First-principles data

r2SCAN with HSE06 band edges run on strontianite (SrCO3) in Pnma, Li on Sr's site (remark: further charges may be stable) finished: number of unpaired electrons in the 0 charge state = 1, number of unpaired electrons in the -1 charge state = 0.00
r2SCAN with HSE06 band edges run on sphene (calcium titanium silicate) in C2/c, Al_Ti center finished: number of unpaired electrons in the +2 charge state = 1, number of unpaired electrons in the +1 charge state = 0.00, number of unpaired electrons in the 0 charge state = 1, number of unpaired electrons in the -1 charge state = 0.00
r2SCAN with HSE06 band edges run on monoclinic Ga7BN8 in Cm, Cr_Ga center, site 4b at 0.34 0.24 0.17 finished: number of unpaired electrons in the +3 charge state = 0.00, number of unpaired electrons in the +2 charge state = 1, number of unpaired electrons in the +1 charge state = 2, number of unpaired electrons in the 0 charge state = 3, number of unpaired electrons in the -1 charge state = 4
r2SCAN with HSE06 band edges run on monoclinic YCuSe2 in P2/m, Cu_Y center, site 1a at 0 0 0 (remark: further charges may be stable) finished: number of unpaired electrons in the 0 charge state = 0.00, number of unpaired electrons in the -1 charge state = 1, number of unpaired electrons in the -2 charge state = 0.00
r2SCAN with HSE06 band edges run on orthorhombic Mg2(SeO3)F2 in Pnma, F_O center, site 4c at 0.16 0.25 0.1 finished: number of unpaired electrons in the +1 charge state = 0.00, number of unpaired electrons in the 0 charge state = 1, number of unpaired electrons in the -1 charge state = 0.00
r2SCAN with HSE06 band edges run on ZnWN2 in P63/mmc, W on Zn's site (remark: further charges may be stable) finished: number of unpaired electrons in the +2 charge state = 2, number of unpaired electrons in the +1 charge state = 3, number of unpaired electrons in the -1 charge state = 1
r2SCAN with HSE06 band edges run on CsK2Ho(PO4)2 in P-3m1, Ba on Cs's site finished: number of unpaired electrons in the +1 charge state = 0.00, number of unpaired electrons in the 0 charge state = 1, number of unpaired electrons in the -1 charge state = 0.00
r2SCAN with HSE06 band edges run on monoclinic Mg2ZnS3 in Cc, Eu_Zn center finished: number of unpaired electrons in the +1 charge state = 6, number of unpaired electrons in the 0 charge state = 7
r2SCAN+rVV10 with HSE06 band edges run on trigonal Nb3SBr7 in P3m1, Vac_Nb center (remark: further charges may be stable) finished: number of unpaired electrons in the -1 charge state = 0.00, number of unpaired electrons in the -2 charge state = 1
r2SCAN with HSE06 band edges run on Sc4In2O9 in P-3c1, O vacancy, site 6f at 0.31 0 0.25 finished: number of unpaired electrons in the +2 charge state = 0.00, number of unpaired electrons in the +1 charge state = 1, number of unpaired electrons in the 0 charge state = 0.00, number of unpaired electrons in the -1 charge state = 1, number of unpaired electrons in the -2 charge state = 0.00
r2SCAN with HSE06 band edges run on cubic uranium trioxide in Pm-3m, Vac_U center (remark: The perfect crystal gains by a distortion that a defect or a carrier set off in another calculation, so it is probably unstable at 0 K, and these numbers are for the undistorted form) finished: number of unpaired electrons in the +1 charge state = 1, number of unpaired electrons in the 0 charge state = 0.00, number of unpaired electrons in the -2 charge state = 2, number of unpaired electrons in the -6 charge state = 0.00
r2SCAN with HSE06 band edges run on hexagonal BaZn(CO3)F2 in P6_3/m, Al_Zn center finished: number of unpaired electrons in the +1 charge state = 0.00, number of unpaired electrons in the 0 charge state = 1, number of unpaired electrons in the -1 charge state = 0.00